According to rev-vdW-DF2, MoCl4 adsorbed on Si-terminated tetragonal MoSi2(112) precovered with 8.1 Cl per nm² (1.24 nm² cell) (remark: the surface itself rearranges; the layer has a lower arrangement that the search missed; may include a further rebuilding of the surface) has a Mo-Cl bond length of the adsorbed species of 2.24 Å.